Fe3MnNi4 (#139) | PET-OMat-S (machine-learned potential) (remark: doubtful: the cell and its end members may not have kept one structure) | excess enthalpy over a mechanical mixture of P4/mmm NiFe and P4/mmm NiMn: 19.76 meV/atom
FeMnNi2 (#123) | RPA@PBEsol (remark: doubtful: it includes the strain energy of another functional's geometry) | excess enthalpy over a mechanical mixture of P4/mmm NiFe and P4/mmm NiMn: 154.2 meV/atom